Computed values

Ge1 Se6 Si2 (C2/c, monoclinic) was studied in r2SCAN+rVV10, where its shear modulus equals 18 GPa and its Young's modulus equals 43 GPa.
Sr4CaAl9 (R-3m) was studied in DFT (r2SCAN), where its shear modulus equals 32 GPa and its Young's modulus equals 79 GPa.
Ge1 Nb5 Se8 (C2/m, monoclinic) was studied in DFT (r2SCAN), where its shear modulus equals 29 GPa and its Young's modulus equals 76 GPa.
Within r2SCAN+rVV10, Cd2 Te3 Zn1 (Imm2, orthorhombic) is found to have a shear modulus of 17 GPa and a Young's modulus of 44 GPa.
Ir2 K1 O6 (P-31m, trigonal) was studied in DFT (r2SCAN), where its shear modulus equals 24 GPa and its Young's modulus equals 64 GPa.
Within DFT (r2SCAN), Ga1 Ge2 Ru3 (P4/mmm, tetragonal) is found to have a shear modulus of 80 GPa and a Young's modulus of 215 GPa.
Ni4 P2 Y1 (P4_2/mnm, tetragonal) was studied in DFT (r2SCAN), where its shear modulus equals 85 GPa and its Young's modulus equals 220 GPa.
Within DFT (r2SCAN), Mn3NiP2 (Pmc21) is found to have a shear modulus of 68 GPa and a Young's modulus of 167 GPa.
Within r2SCAN+rVV10, Ca3BN3 (P4/mmm) is found to have a shear modulus of 29 GPa and a Young's modulus of 79 GPa.
Within r2SCAN+rVV10, Pt8Au (P-3m1) is found to have a shear modulus of 56 GPa and a Young's modulus of 157 GPa.
Bi2SnTe4 (R-3m) was studied in r2SCAN+rVV10, where its shear modulus equals 21 GPa and its Young's modulus equals 51 GPa.
Within DFT (r2SCAN), Al1 N1 Y3 (Pm-3m, cubic) is found to have a shear modulus of 72 GPa and a Young's modulus of 172 GPa.
O4 Sn1 Zr1 (Cmmm, orthorhombic) was studied in DFT (r2SCAN), where its shear modulus equals 98 GPa and its Young's modulus equals 254 GPa.
Cu3AsTe4 (I-42m) was studied in DFT (r2SCAN), where its shear modulus equals 22 GPa and its Young's modulus equals 59 GPa.
Within DFT (r2SCAN), Ag2 Hg1 O2 (P4_32_12, tetragonal) is found to have a shear modulus of 14 GPa and a Young's modulus of 39 GPa.
Mn3 O12 Se4 (P2_1/c, monoclinic) was studied in r2SCAN+U, where its shear modulus equals 38 GPa and its Young's modulus equals 92 GPa.
Within DFT (r2SCAN), Ir2 O9 Sr4 (P-3m1, trigonal) is found to have a shear modulus of 54 GPa and a Young's modulus of 139 GPa.
Within DFT (r2SCAN), Er2 Ir3 Sn5 (Cmc2_1, orthorhombic) is found to have a shear modulus of 50 GPa and a Young's modulus of 132 GPa.
Ti2Ta2In (I4/mmm) was studied in DFT-PBEsol, where its shear modulus equals 68 GPa and its Young's modulus equals 175 GPa.
Within r2SCAN+rVV10, Ag1 Ge1 P3 Si1 (Cc, monoclinic) is found to have a shear modulus of 45 GPa and a Young's modulus of 115 GPa.
chalcopyrite silver gallium telluride was studied in r2SCAN+rVV10, where its shear modulus equals 17 GPa and its Young's modulus equals 47 GPa.
zinc metagermanate ilmenite was studied in r2SCAN+rVV10, where its shear modulus equals 67 GPa and its Young's modulus equals 180 GPa.
A15 W3Si (Pm-3n) was studied in DFT (r2SCAN), where its shear modulus equals 154 GPa and its Young's modulus equals 394 GPa.
Cd3 K2 Te4 (Pnma, orthorhombic) was studied in r2SCAN+rVV10, where its shear modulus equals 11 GPa and its Young's modulus equals 27 GPa.